{"formula": "Ir3Rh", "sg": "P-6m2", "xc": "DFT-PBEsol", "remark": "doubtful", "mean Fermi velocity [10⁵ m/s]": 4.682}